Computed values

| compound | symmetry | system | method | remark | result |
|---|---|---|---|---|---|
| Al-doped Σ5 (310)[001] symmetric tilt grain boundary of bcc W | - | solute on the W site 1.2 Å away from the interface plane, boundary area of 0.79 nm² per solute atom | r²SCAN | this method missed its lab check | segregation energy relative to a substitutional site in bulk W (negative = favorable segregation) -0.42 eV |
| bare β-Mo2N(001) | - | ordered monolayer of the carboxylic acid C13H26O2 (R-COOH → RCOO* + ½ H2, R = dodecyl), 5.54 molecules per nm², 1 per cell | BEEF-vdW on rev-vdW-DF2 geometries | this kind of calculation missed its lab check; r2SCAN+rVV10's magnetism here may be an artefact; such changes were mostly too negative | change in work function after coating (Δφ) -0.80 eV |
| the aqueous cleavage of the Ti-N bond of Ti(OOH)(OH)2-NHTi(OH)3 (a cluster model of titanium nitride in peroxide) by OH⁻ | - | 3 further explicit waters, etchant at 1 mol/L, hydrolysis | r²SCAN-D4/SMD//B3LYP-D4 | this method missed its lab check; includes the metal's uptake of water; the metal may hold too few waters; forms with a further bridge, which can be much lower, were left out | G_rel of the reactant complex (RC) at 25 °C, with the infinitely separated reactants set to zero -41.3 kJ/mol |
| tetragonal TiAlN2 | I41/amd | I trapped at a vacancy of Al, I next to 6 N and 1 Ti, one Ti atom moved from its own site to a site of Al, including the vacancy's formation, I taken from HI with release of H2, removed Al referred to the pure element | PBEsol on rescaled r²SCAN geometries | not checked against measurements | energy of solution ΔE_sol (ZPE not included) 10.51 eV; ZPE-corrected solution energy (ZPE from r2SCAN) 10.53 eV |
| elementary step RuCl2(CO)3* → RuCl2(CO)2* + CO* on Ru(0001) at an O precoverage of 7.9 nm⁻² | - | slab cell with a surface area of 1.02 nm² | harmonic transition-state theory on RPBE//rev-vdW-DF2 | may be too fast, as any rise to the separated fragments isn't counted | log10 of the rate constant of the forward reaction in s⁻¹ at 200 °C 7.1; log10 of the rate constant of the forward reaction in s⁻¹ at 300 °C 8.0; log10 of the rate constant of the forward reaction in s⁻¹ at 400 °C 8.7; base-10 logarithm of the reaction probability per incident gas molecule at 300 °C, if not blocked by the layer -8.1 |
| Pca2_1 Hf0.5Zr0.5O2(111) ferroelectric capacitor with Pt(111) electrodes under short-circuit boundary conditions | - | 6 cation planes thick, ordered alloy, fcc Pt strained to fit the film, abrupt single-domain model, polarization counted from cubic fluorite, with W in place of all the outermost cations and 1 O added for each outermost cation at its top interface, polarized away from the top interface | r²SCAN+rVV10 | not checked against measurements; an electrode reconstructed; the film became distorted at an interface | zero-field out-of-plane polarisation of the structure at the film centre, referenced to the cubic fluorite phase 32.1 μC/cm²; εzz at the film center (relative to bulk at the same in-plane lattice) 0.2 % |
| Y single atom + V_Se(top) + V_Se(bottom), nearest pair, in free-standing 1T-HfSe2 monolayer | - | at the first-order saddle point of the penetration path | r²SCAN+rVV10 | the spin state depends on the k-mesh | Hirshfeld-partitioned spin magnetization on Y 0.28 μ_B; total magnetisation 1 μ_B |
| cyclo[CH(SiH3)CHCHCHCH]* → cyclo[CH(SiH2)CHCHCHCH]* + H* on the Ni/Si-terminated NiSi(010) surface (axes b < a < c) | - | - | r²SCAN+rVV10//rev-vdW-DF2 | the same calculation in rev-vdW-DF2 missed its lab check | forward barrier Ea,fwd, referenced to the adsorbed reactant 0.12 eV; TS energy vs. gas-phase reactant -3.07 eV |
| wurtzite AlN(0001) sandwiched between short-circuited Ru(0001) electrodes | - | 8 cation planes thick, hcp Ru strained to fit the film, abrupt single-domain model, with 2/3 N added for each outermost cation at its top interface, polarized away from the top interface | HSE06 band edges on the r²SCAN+rVV10 line-up | this method missed its lab check | Φn (P pointing away from the interface) 1.92 eV; φBn at the interface where P points from the film into the electrode 3.23 eV; Φp (P pointing away from the interface) 3.78 eV; Schottky barrier for holes ΦBp (P toward the contact) 2.47 eV |
| aqueous protolytic equilibrium [Pt(NH3)3(H2O)]²⁺ ⇄ [Pt(NH3)3(OH)]⁺ + H⁺ | - | - | PBE0-D3(BJ)/SMD//B3LYP-D4 with no outer waters and a literature proton hydration energy | the same calculation in ωB97M-V/SMD missed its lab check; the method's mean absolute error on like measurements is 4.1 log units | acid ionization constant (pK_a) at 25 °C 5.3 |
| transition state for the protolysis reaction Ti(CH3)Cl3 + HN(CH3)2 → Ti(N(CH3)2)(CH3)Cl2 + HCl in the gas phase | - | on the singlet surface | ωB97X-D3(BJ) | - | breaking Ti–Cl bond length 3.23 Å; MBO(Ti–Cl) for the breaking bond 0.21; breaking H–N bond length 1.44 Å; MBO(H–N) for the breaking bond 0.23; length of the forming Ti–N bond 1.92 Å; MBO(Ti···N) for the bond being formed 0.88 |
| fifth transition state in the aqueous cleavage of the Si-N bond of SiF3-N(SiH3)2 (a cluster model of silicon nitride) by acetic acid | - | 3 further explicit waters, etchant at 1 mol/L, associative path; at this point: Si-N breaks and H transfer | B3LYP-D4/C-PCM | - | length of the Si–N bond to the leaving group 3.121 Å; magnitude of the unstable-mode frequency 63 cm^-1 |
| C-type scandium(III) oxide | - | migration of the Ga interstitial, path: the lowest for long-range travel, charge +3 | r²SCAN | a rival form or path lies close; it may have changed its form; not checked against measurements | migration energy at -2% biaxial strain in the (001) plane for the most favorable orientation 1.437 eV; migration energy at +2% biaxial strain in the (001) plane for the most favorable orientation 1.031 eV |
| MoO2Cl2 adsorbed on Si-terminated tetragonal MoSi2(112) precovered with 6.5 CH3 per nm² | - | slab cell with a surface area of 1.24 nm² | RPBE//rev-vdW-DF2 | the same calculation in rev-vdW-DF2 missed its lab check on clean surfaces; the surface itself rearranges; the layer rearranges into a higher form than its reference, and a lower one may exist; it may split as it lands; the layer has a lower arrangement that the search missed; may include a further rebuilding of the surface | surface binding energy of the adsorbate, Eb (negative if bound) -0.01 eV |
| c-boron nitride | - | migration of the Be interstitial, path: the lowest for long-range travel, charge +2 | r²SCAN | not checked against measurements | lowest eigenvalue of the saddle-point elastic dipole tensor relative to the orientation-averaged ground state (positive for lattice expansion) -4.6 eV; middle eigenvalue of ΔP = P_saddle − ⟨P_ground state⟩, with ⟨ ⟩ the average over orientations (positive for lattice expansion) 5.6 eV; largest eigenvalue of ΔPij = Pij(saddle) − ⟨Pij(ground state)⟩ averaged over orientations (positive for lattice expansion) 5.6 eV |
| thermal ALD of CuAl2 on Al/Cu-terminated θ-CuAl2(101) from [Cu(iPr-amd)]2, then AlH(CH3)2 | - | doses: 10 Pa for 2 s then 100 Pa for 10 s, with 5 s purges, iPr-amd: N,N'-diisopropylacetamidinate | a mean-field microkinetic model on optB88-vdW//rev-vdW-DF2 (worse than guessing on published processes) | this model missed its lab check; growth from the precursor alone may be false; the precursor already loosens a ligand as it lands; the model has no sink for the precursor's carbon, so any that stays limits growth; saturation is unsure, as dense layers rebuild the surface; growth, with solid AlN favoured; the amount may depend on the film's assumed reach; the co-reactant alone keeps depositing its own metal | net Al atom uptake per ALD cycle at 100 °C 32 atoms/nm²; net Cu atom uptake per ALD cycle at 100 °C 12 atoms/nm² |
| thermal ALD of Al3Ta on Al-terminated Al3Ta(110) from Ta(N(CH3)2)5, then Al(CH3CH(CH2)CH3)3 | - | doses: 10 Pa for 2 s then 100 Pa for 10 s, with 5 s purges | a mean-field microkinetic model on optB88-vdW//rev-vdW-DF2 (worse than guessing on published processes) | this model missed its lab check; the model has no sink for the precursor's carbon, so any that stays limits growth; saturation is unsure, as dense layers rebuild the surface; the cycles deposit an excess of the co-reactant's metal, with solid AlH3 (which is unstable to its elements at 300 °C, and so stands for an impure film) favoured; the co-reactant alone keeps depositing its own metal | net Al atom uptake per ALD cycle at 100 °C 29 atoms/nm²; net Ta atom uptake per ALD cycle at 100 °C 0.060 atoms/nm² |
| In-Zn-O in the amorphous phase (In:Zn at. ratio 1:2) | - | In atom (bonded to 3 O and 2 H; to 5 O without the defect; 1.86 Å from the defect) at an O vacancy with two H 4.1 and 4.2 Å away (charge 0; as two H on metals; the missing O was bonded to 4 In; the metals nearest to the vacant site are In at 2.3 Å, In at 2.6 Å, In at 2.6 Å, In at 2.8 Å and Zn at 3.0 Å) | r²SCAN | such values missed their lab check, which had only other elements; a learned potential made the glass | nuclear quadrupole interaction constant C_Q(¹¹⁵In) -189 MHz; asymmetry parameter η of the electric field gradient tensor 0.73 |
| interstitially incorporated Ge in amorphous TiSi | - | inserted into the largest voids, then relaxed, average over sites | r²SCAN | this method missed its lab check; a learned potential made the glass; single hops understate the barrier to diffusion | energy barrier of the most facile single hop 1.24 eV; transition-state solution energy for the easiest hop, relative to bulk germanium 1.74 eV |
| WO3 | P21/c | Mn on W's site | HSE06 | less sure for a partly filled d or f shell; the host's gap is unsure; this method missed its lab check | (+/2-) thermodynamic transition level above the valence band edge 1.53 eV; (+/2-) thermodynamic transition level below the conduction band edge 1.64 eV |
| P21/c Hf0.5Zr0.5O2 with 3.12% of the cations replaced by Sr, charge-balanced by O vacancies at 1.56% site concentration | - | in-plane cell vectors of the polar phase's (001) plane scaled by -3% biaxial strain, own orientation of lowest energy, one special quasi-random Zr16Hf15SrO63 cell | r²SCAN | not checked against measurements | total energy relative to the ferroelectric orthorhombic (Pca2_1) film -31.2 meV per formula unit |
| trisilylamine adsorbed on Si(111), with one Cl on each top Si atom | - | coverage 0.87 × 10¹⁴ cm⁻², molecular state | r²SCAN+rVV10 | not checked against measurements | adsorption energy, negative when adsorption is favourable -0.34 eV |
| SiO2 on Si0.75Ge0.25(001) biaxially strained to the Si lattice constant | - | O atom (bonded to 2 Si at 1.61 to 1.67 Å with an angle of 131°; 3.1 Å from the defect's centre; 1.5 Å into the amorphous SiO2 from the interface) at a Si dangling bond (backed by two Si and one Ge, a centre of the Pb family) (charge -1; 0.7 Å into the Si0.75Ge0.25 from the interface) in a stack | HSE06 ΔSCF | atoms' shifts narrowly missed their lab check; one small model of the interface; the alloy is an ordered stand-in | O 1s binding energy shift relative to the average inside the defect-free amorphous SiO2 -1.51 eV |
| cubic trinickel silicide (Ni3Si) | Pm-3m | He trapped at a vacancy of Si | PBEsol on rescaled r²SCAN geometries | not checked against measurements | base-10 logarithm of the number of vacancies per host atom needed to bind half of the helium atoms at 100 °C -46.6; base-10 logarithm of the number of vacancies per host atom needed to bind half of the helium atoms at 400 °C -25.8; base-10 logarithm of the number of vacancies per host atom needed to bind half of the helium atoms at 800 °C -16.3 |